With rev-vdW-DF2, we obtain for Nb2N (P-3m1) a formation energy per atom of -0.92 eV atom⁻¹. Experiment gives Nb2N (β, hexagonal, L'3 type, P63/mmc) a formation enthalpy of -61.1 kcal/mol (298 K).